Calculations on AsH₂K in Imm2 with r2SCAN meta-GGA yield an electronic permittivity of 3.30, a lowest optical vibration at Γ of 85 cm⁻¹ and a highest vibration at Γ, with the longitudinal shift of 2133 cm⁻¹.